First-principles data

According to transition-state theory on optB88-vdW//r2SCAN+rVV10, dicarbonyl(methylcyclopentadienyl)(nitrosyl)molybdenum adsorbed on a full inhibitor layer of (dimethylamino)trimethylsilane (bound by SiMe3(NMe2) → SiC5H14N* + ½ H2; 2.0 per nm²) on Mo (110), bare (lateral cell area 1.54 nm², under 10 Pa of gas) (remark: not checked against measurements; it binds more strongly between the inhibitors; with estimated vibrations) has a log10(equilibrium coverage) of the molecularly adsorbed species at 250 °C, as a fraction of sites and with reactions neglected of -8.5. At the LAK on r2SCAN geometries level, a Ga atom (neighbours O at 1.82, 1.84, 1.84 and 1.86 Å; nearest metal Zn at 3.19 Å; 4.67 Å from the defect) at an O vacancy (charge +1; the missing O was bonded to 2 Ga and 1 Zn; nearest metals Ga at 1.9 Å, Zn at 2.0 Å, Ga at 2.2 Å, Ga at 3.2 Å and Ga at 3.5 Å) in amorphous Ga-Zn oxide (Ga:Zn = 2:1) (remark: not checked against measurements; a learned potential made the glass; the isotropic part lacks core polarization; this form is never the stable one in HSE06) shows an isotropic average Tr(A)/3 of the ⁶⁹Ga hyperfine tensor of 34.3 MHz, a ⁶⁹Ga principal hyperfine coupling (smallest in magnitude) of 31.9 MHz, a ⁶⁹Ga hyperfine coupling A_yy (intermediate-magnitude principal value) of 32.5 MHz and a largest-magnitude principal value of the ⁶⁹Ga hyperfine tensor of 38.5 MHz.